Computed values

[r²SCAN+rVV10] Zn0.57In0.29Ga0.14O1.21 glass (remark: a learned potential made the glass; this method failed its lab check; its conductivities tend to be low): Allen-Feldman thermal conductivity (600 K) = 0.866 W/(m K)
[r²SCAN+rVV10] Se94Si6 glass (remark: a learned potential made the glass): electronic dielectric constant = 6.93, static dielectric constant = 8.44
[r²SCAN+rVV10] Al0.62Y0.38O1.5 glass (remark: a learned potential made the glass): harmonic heat capacity (100 K) = 0.207 J/(g K), harmonic heat capacity (150 K) = 0.335 J/(g K), harmonic heat capacity (200 K) = 0.441 J/(g K), harmonic heat capacity (250 K) = 0.525 J/(g K), harmonic heat capacity (300 K) = 0.588 J/(g K), harmonic heat capacity (400 K) = 0.673 J/(g K)
[r²SCAN with HSE06's shift] amorphous As34Te66 (remark: a learned potential made the glass; this method failed a lab check: Tauc gap, between like materials): theoretical Tauc gap = 0.668 eV
[r²SCAN+rVV10] Sn0.31In0.3Ga0.22W0.17O1.91 glass (remark: a learned potential made the glass; this method failed its lab check; its conductivities tend to be low): Allen-Feldman thermal conductivity (600 K) = 0.786 W/(m K)
[r²SCAN+rVV10] amorphous Hf39Al36Ti25 oxide (remark: a learned potential made the glass; this method failed its lab check; its conductivities tend to be low): Allen-Feldman thermal conductivity at 300 K = 0.981 W/(m K), thermal diffusivity at 300 K = 0.376 mm²/s
[r²SCAN+rVV10] Si0.57Y0.27Zr0.16O1.865 glass (remark: a learned potential made the glass; this method failed its lab check; its conductivities tend to be low): Allen-Feldman thermal conductivity (600 K) = 0.861 W/(m K)
[r2SCAN] Nb0.59Ti0.32Ge0.09O2.295 glass (remark: a learned potential made the glass): static dielectric constant = 24.121
[r2SCAN] non-crystalline W0.7Si0.3 (remark: a learned potential made the glass): harmonic heat capacity (100 K) = 0.106 J/(g K), harmonic heat capacity (150 K) = 0.134 J/(g K), harmonic heat capacity (200 K) = 0.150 J/(g K), harmonic heat capacity (250 K) = 0.159 J/(g K), harmonic heat capacity (300 K) = 0.165 J/(g K), harmonic heat capacity (400 K) = 0.172 J/(g K)
[r²SCAN+rVV10] As46Ge20Se34 glass (remark: a learned potential made the glass; this method failed its lab check; its conductivities tend to be low): Allen-Feldman thermal conductivity (600 K) = 0.162 W/(m K)
[r²SCAN+rVV10] amorphous C81H19 at 2.482 g/cm³ (remark: a learned potential made the glass): Cahill-Pohl minimum thermal conductivity at 300 K = 1.9 W/(m K), Cahill-Pohl minimum thermal conductivity at high temperature = 4.5 W/(m K), longitudinal speed of sound = 13.1 km/s, transverse speed of sound = 7.80 km/s
[r²SCAN+rVV10] Ta0.58Bi0.19Ti0.16Ba0.07O2.125 glass (remark: a learned potential made the glass): mean Born charge (Ba) = 2.98 e, mean Born charge (Bi) = 4.50 e, mean Born charge (O) = -2.52 e, mean Born charge (Ta) = 6.03 e, mean Born charge (Ti) = 4.86 e
[r²SCAN+rVV10] Al0.46Hf0.32Si0.22O1.77 glass (remark: a learned potential made the glass): Cahill-Pohl minimum thermal conductivity at 300 K = 1.1 W/(m K), Cahill-Pohl minimum thermal conductivity at high temperature = 1.2 W/(m K), longitudinal speed of sound = 5.42 km/s, transverse speed of sound = 2.97 km/s
[r²SCAN with HSE06's shift] amorphous Sb41Te32Se27 (remark: a learned potential made the glass; this method failed a lab check: Tauc gap, between like materials): theoretical Tauc gap = 0.915 eV
[r²SCAN+rVV10] amorphous La61Si39 oxide (remark: a learned potential made the glass): density = 5.122 g/cm³, Young's modulus = 80.763 GPa, mean coordination of the cations = 5.972, mean bond length = 2.284 Å, formation energy = -3.518 eV/atom
[r²SCAN+rVV10] La0.69Hf0.18Si0.13O1.655 glass (remark: a learned potential made the glass): harmonic heat capacity (500 K) = 0.382 J/(g K), harmonic heat capacity (600 K) = 0.392 J/(g K)